DFT results

HgZnSeTe in P3m1; r²SCAN+D4+SOC (remark: doubtful: it includes the strain energy of another functional's geometry); enthalpy of formation: -0.39 eV per atom
ZrNbSi₂As₂ in P4mm, neutral silicon interstitial (Siᵢ), 24-atom cell, μ_i = μ_i(pure element); r²SCAN+SOC; ΔE_f: 2.91 eV
La₂Rh₃Ge (10-10) in P6₃/mmc, thickness t = 9.7 Å; r²SCAN; density of electronic states g(E) within roughly 0.2 eV on either side of the Fermi level: 0.664 states/eV per atom
Ba₂Zn₄Ga₃Ge in C222, neutral gallium vacancy (VGa) (5-fold site), 30-atom supercell; r²SCAN; density of electronic states g(E) within roughly 0.4 eV on either side of the Fermi level: 0.422 states/eV per atom
WMo₄S₄Se₆, antimony substitutional on selenium (SbSe) (site 1 of 6) in a sheet, 1/12 substitution; GGA-PBEsol (remark: doubtful); WF: 5.51 eV
ZrSn2S2Se4, As substituting for Se (site 4 of 4) in a sheet, 1 in 12; GGA-PBEsol (remark: doubtful); WF: 5.91 eV
Li₂OsCl₆ in R-3; r²SCAN+rVV10; density of electronic states g(E) within roughly 0.2 eV on either side of the Fermi level: 0.499 states/eV per atom; spin polarisation of the electronic states near the Fermi level: -100 %; maximum local spin moment: 1.312 μB
SrTl (110) in Pm-3m, thickness t = 17.0 Å; HSE06 (remark: doubtful: it includes the strain energy of another functional's geometry); surface formation energy: 0.52 J/m²
Na₃AlAs₂ in Ibam, neutral aluminum vacancy (VAl), 48-atom supercell; HLE16 (remark: doubtful); calculated maximum bandgap in the neighbourhood of the Fermi energy: 1.002 eV
Na2MgSnSe4 in I-4; HISS; effective mass of electrons: 0.29 m_0
Sc₂InN₃ (010) in C2/c, thickness t = 14.4 Å; LDA; electron affinity: 3.86 eV
YSc₅AlN₇ in Cm, carbon substitutional on nitrogen (CN) (site 2 of 7), 1/14 substitution; r²SCAN+D3(BJ); total spin magnetic moment of the cell: 1 μB; maximum local spin moment: 0.464 μB
Si₅CGe₄ in Cm, manganese substitutional on silicon (MnSi) (site 4 of 5), 1/20 substitution; GGA-PBEsol; density of electronic states g(E) within roughly 0.4 eV on either side of the Fermi level: 0.158 states/eV per atom; spin polarisation of the electronic states near the Fermi level: -11.18 %; total spin magnetic moment of the cell: 2.951 μB; maximum local spin moment: 2.504 μB
RbH₂SeI in Pmma; HSE06 (remark: doubtful: it relaxed to a cell whose proportions differ from the given one's by over 8%); calculated maximum bandgap in the neighbourhood of the Fermi energy: 4.545 eV; calculated energy separation between the highest filled and lowest empty states: 4.545 eV
Ba2SrTiAl2O9 in P-3m1; MS2 (remark: doubtful: it includes the strain energy of another functional's geometry); enthalpy of formation: -2.94 eV per atom
BaPt2Al2 in P4/nmm, (100) surface, 4.4 Å film; HSE03+SOC; density of electronic states g(E) within roughly 0.2 eV on either side of the Fermi level: 0.360 states/eV per atom
K₂H₆PbO₆ in R-3; PBEsol0; calculated maximum bandgap in the neighbourhood of the Fermi energy: 4.658 eV; calculated energy separation between the highest filled and lowest empty states: 4.658 eV
Hf₂TiVO₈ in Pmmm, neutral titanium-on-hafnium antisite defect (Ti(Hf)) (site 2 of 2), 36-atom supercell; r²SCAN; calculated maximum bandgap in the neighbourhood of the Fermi energy: 0.548 eV; calculated energy separation between the highest filled and lowest empty states: 0.213 eV
YRhGa (010) in Pnma, thickness t = 4.3 Å; r²SCAN; average nearest-neighbour interatomic distance: 2.565 Å; slab thickness between the outermost nuclei: 2.071 Å; min. internuclear distance: 2.473 Å
Cs₂AgCuBr₆ (100) in I4/mmm, thickness t = 3.7 Å; GGA-PBEsol; surface formation energy: 0.18 J/m²
Sc6Sn2N in Fm-3m, (111) surface, 5.1 Å film; r²SCAN; density of electronic states g(E) within roughly 0.2 eV on either side of the Fermi level: 1.141 states/eV per atom
layered perovskite Sr₂VO₄; v2-sregTM; net magnetization: 0.14 μB/atom
AgCuGa in P-6m2, neutral boron interstitial defect (Bᵢ), 36-atom supercell; HSE06; density of electronic states g(E) within roughly 0.4 eV on either side of the Fermi level: 0.236 states/eV per atom
RuPt12Pd3 in P4/mmm, Co substituting for Pt (site 3 of 5), 1 in 24; AM05 (remark: doubtful); total spin magnetic moment of the cell: 3.673 μB
orthorhombic CaF₂, tungsten substitutional on calcium (WCa), 1/8 substitution; GGA-PBEsol; total spin magnetic moment of the cell: 4.001 μB; maximum local spin moment: 2.864 μB
NdTe, (001) slab, approx. thickness 10 Å, Mn instead of the outermost Nd; HSE06; WF: 3.98 eV
Nb2FePtSn2 in I-42d, neutral Nb vacancy, 24-atom cell, from the pure elements; GGA-PBEsol (remark: doubtful); ΔE_f: 3.39 eV
Zn₂HfSiO₆ in R3; HSE06 (remark: doubtful: two programs disagree under PBEsol); hole effective mass (harmonic mean over directions): 3.131 m_0
MgYAu₂Zn₂ in P-3m1, gallium substitutional on zinc (GaZn), 1/12 substitution; HISS; density of electronic states g(E) within roughly 0.4 eV on either side of the Fermi level: 0.355 states/eV per atom
In2Si2Te5S, sheet; HSE06 (remark: doubtful: the cell and its end members may not have kept one structure); ΔE_mix vs. isostructural 2D InSiTe₃ and 2D InSiS₃: 12.84 meV atom⁻¹
In₃Al₃PAs₅ in R3, tin substitutional on aluminum (SnAl) (site 3 of 3), 1/6 substitution; HSE06; calculated maximum bandgap in the neighbourhood of the Fermi energy: 0.821 eV; maximum local spin moment: 0.151 μB
Ca₃STe₂ in P6₃/mmc; HSE06; calculated maximum bandgap in the neighbourhood of the Fermi energy: 2.390 eV; calculated energy separation between the highest filled and lowest empty states: 2.390 eV